DFT results

PET-OMat-S (machine-learned potential) gives Pd3V (Fmmm) ((001) biaxial strain, ε = +2%) a strain energy of 7.178 meV per atom and a mean in-plane normal stress in the tension-positive convention of 3.696 GPa.